Simulation summary

When Va_Al^× (site 1 of 3) in GaAlAs2 [Cm] (supercell size: 36 atoms, reference: pure elements) is calculated with DFT (PBEsol) (remark: doubtful), the formation energy is 3.7 eV.

We ran DFT (PBE) on Li_i^× in open-framework Si (Si24) (supercell size: 36 atoms, reference: pure elements) (remark: doubtful) and found that its formation energy is -0.2 eV.

We ran DFT-LDA on Va_Al^× (site 1 of 3) in ScAl3O6 [R3] (supercell size: 40 atoms, reference: pure elements) (remark: doubtful: it includes the strain energy of another functional's geometry) and found that its formation energy is 12.5 eV.

We ran MACE-MPA-0 (machine-learned potential) on a neutral Li vacancy (site 1 of 5) in Li5PCl2 [P2/m] (32-atom cell, from the pure elements) and found that its formation energy is 1.6 eV.

We ran DFT (PBE) on Ge_Hf^× in HfGeO4 [I41/a] (supercell size: 24 atoms, reference: pure elements) (remark: doubtful: it includes the strain energy of another functional's geometry) and found that its formation energy is 8.4 eV.

We ran PBE+D3(BJ) on Va_Se^× (site 3 of 3) in WMoSe3Te [P3m1] (supercell size: 24 atoms, reference: pure elements) and found that its formation energy is 3.5 eV.

We ran DFT (PBE) on B_i^× in In2GaB3N3P3 [P31m] (supercell size: 36 atoms, reference: pure elements) and found that its formation energy is 3.1 eV.

When Va_Au^× in AuAg7 [Pmm2] (supercell size: 32 atoms, chemical potential limit: Ag-rich) is calculated with DFT (PBEsol), the formation energy is 1.0 eV.

When N_i^× in Ge3Si3N8 [R3] (supercell size: 28 atoms, reference: pure elements) is calculated with DFT (r2SCAN) (remark: doubtful: it includes the strain energy of another functional's geometry), the formation energy is 3.6 eV.

We ran DFT (PBEsol) on Va_Cd^× (site 1 of 2) in Mg2Cd2ZnTe5 [Cm] (supercell size: 30 atoms, reference: pure elements) (remark: doubtful) and found that its formation energy is 2.7 eV.

When C_N^× in Ta4CN [P-3m1] (supercell size: 24 atoms, reference: pure elements) is calculated with WC (remark: doubtful: it includes the strain energy of another functional's geometry), the formation energy is 1.1 eV.

When Cd_Te^× in Cd4S2SeTe [Pm] (supercell size: 32 atoms, reference: pure elements) is calculated with PET-OMat-S+D3(BJ) (machine-learned potential), the formation energy is 2.4 eV.

We ran r2SCAN+D4 on Va_As^× (site 6 of 6) in Ga7AlAs8 [Pm] (supercell size: 32 atoms, reference: pure elements) (remark: doubtful: it includes the strain energy of another functional's geometry) and found that its formation energy is 3.9 eV.

When Va_Ga^× (site 3 of 4) in InGa4AlN6 [Cm] (supercell size: 36 atoms, reference: pure elements) is calculated with DFT-LDA, the formation energy is 8.0 eV.

We ran DFT (r2SCAN) on a neutral Ti vacancy (site 1 of 2) in CuFeTi2O6 [R3] (40-atom cell, from the pure elements) (remark: doubtful: it includes the strain energy of another functional's geometry) and found that its formation energy is 7.8 eV.

When Va_Mo^× (site 2 of 2) in WMo3N4 [P-6m2] (supercell size: 32 atoms, reference: pure elements) is calculated with DFT-LDA, the formation energy is 0.3 eV.

We ran DFT-LDA on Va_Zr^× in TiZrS2Se2 [P-3m1] (supercell size: 24 atoms, reference: pure elements) (remark: doubtful: it includes the strain energy of another functional's geometry) and found that its formation energy is 7.4 eV.

When a neutral Si interstitial in GeSi3 [Cmcm] (32-atom cell, Si-rich) is calculated with PET-MAD-S 1.6 (machine-learned potential), the formation energy is 3.9 eV.

When Te_In^× in InGa3TeSe3 [P3m1] (biaxial ε_∥ = -0.75%, (0001) plane in the ordered lattice's basis, cell size 32 atoms, μ_i at pure-element values) is calculated with PET-OMat-S+D3(BJ) (machine-learned potential), the formation energy is 2.1 eV.

We ran DFT (PBEsol) on Va_Mg^× in MgAg2SiS4 [I-4] (supercell size: 32 atoms, reference: pure elements) and found that its formation energy is 4.3 eV.

When Va_Se^× (next to 1 Bi and 5 Sb) in a sheet of BiSb3Se3Te3 (supercell size: 20 atoms, reference: pure elements) is calculated with r2SCAN+D4 (remark: doubtful: it includes the strain energy of another functional's geometry), the formation energy is 1.9 eV.

When Si_C^× (site 2 of 6) in PbSi5C6 [P3m1] (supercell size: 36 atoms, reference: pure elements) is calculated with DFT (r2SCAN) (remark: doubtful: it includes the strain energy of another functional's geometry), the formation energy is 3.2 eV.

We ran DFT (PBE) on Li_i^× in GeSi2O6 [C2] (supercell size: 36 atoms, reference: pure elements) (remark: doubtful: it includes the strain energy of another functional's geometry) and found that its formation energy is 0.1 eV.

When a neutral Rb vacancy in RbMgBO3 [P63/mmc] (36-atom cell, from the pure elements) is calculated with DFT (r2SCAN), the formation energy is 3.5 eV.

When Va_Sc^× (next to 3 Se and 3 Te) in GeSc2Se2Te2 [R3m] (supercell size: 28 atoms, reference: pure elements) is calculated with DFT-LDA (remark: doubtful: it includes the strain energy of another functional's geometry), the formation energy is 3.7 eV.

We ran MACE-MPA-0+D3(BJ) (machine-learned potential) on a neutral Al-on-Ga antisite in Sc2GaAlO6 [R3] (40-atom cell, from the pure elements) and found that its formation energy is -2.8 eV.

When Va_Be^× in Be4Se3S [P-43m] (supercell size: 64 atoms, reference: pure elements) is calculated with MACE-MPA-0 (machine-learned potential), the formation energy is 2.5 eV.

When Se_S^× (site 1 of 6) in Mo3TaS6Se2 [P3m1] (supercell size: 36 atoms, reference: pure elements) is calculated with vdW-DF (remark: doubtful: it includes the strain energy of another functional's geometry), the formation energy is 0.9 eV.

We ran rSCAN on As_P^× in Ga2AlPAs2 [I-4m2] (supercell size: 30 atoms, reference: pure elements) (remark: doubtful: it includes the strain energy of another functional's geometry) and found that its formation energy is 0.1 eV.

When Co_i^× in skutterudite CoAs3 (supercell size: 32 atoms, chemical potential limit: Co-rich) is calculated with DFT (PBE), the formation energy is 1.4 eV.

We ran DFT (PBE) on a neutral Al vacancy in InGa3Al2P6 [P-4m2] (24-atom cell, from the pure elements) (remark: doubtful: it includes the strain energy of another functional's geometry) and found that its formation energy is 4.7 eV.

We ran PET-OMat-S (machine-learned potential) on Va_Ru^× in RuPt2 [Immm] (supercell size: 27 atoms, chemical potential limit: Pt-rich) and found that its formation energy is 0.9 eV.